First-principles data

Calculations on Sr on Hf's site next to interstitial H in HfO2 in Pca21 (in its lowest form at each charge) with hybrid DFT (HSE06) (remark: not checked against measurements) yield a ΔE$_{form}$ at ε$_{vol}$ = -1.5% (hydrostatic), q = -3, E$_{F}$ at VBM of 368 meV, a ΔE$_{form}$ at ε$_{vol}$ = +1.5% (hydrostatic), q = -3, E$_{F}$ at VBM of -346 meV, a change in defect formation energy at -2% biaxial strain in the (001) plane for charge state -3, with the Fermi level at the VBM of 358 meV, a change in defect formation energy at +2% biaxial strain in the (001) plane for charge state -3, with the Fermi level at the VBM of -418 meV, a formation energy change ΔE$_{form}$ at the VBM for defect charge -3 (uniaxial stress ∥ [100], -1% strain) of 20 meV and a formation energy change ΔE$_{form}$ at the VBM for defect charge -3 (uniaxial stress ∥ [100], +1% strain) of -23 meV.
Calculations on the Ca-Hf pair (CaAl–HfAl) in AlN (minimum-energy configuration at every charge state) with hybrid DFT (HSE06) (remark: not checked against measurements) yield a ΔE$_{form}$ at ε$_{vol}$ = -1.5% (hydrostatic), q = +1, E$_{F}$ at VBM of 393 meV, a ΔE$_{form}$ at ε$_{vol}$ = +1.5% (hydrostatic), q = +1, E$_{F}$ at VBM of -384 meV, a change in defect formation energy at -2% biaxial strain in the (001) plane for charge state +1, with the Fermi level at the VBM of 787 meV, a change in defect formation energy at +2% biaxial strain in the (001) plane for charge state +1, with the Fermi level at the VBM of -817 meV, a formation enthalpy change of the defect in charge state +1 with uniaxial loading along [100] to -1% strain, preferred orientation, Fermi energy at the valence-band edge of 124 meV and a formation enthalpy change of the defect in charge state +1 with uniaxial loading along [100] to +1% strain, preferred orientation, Fermi energy at the valence-band edge of -164 meV.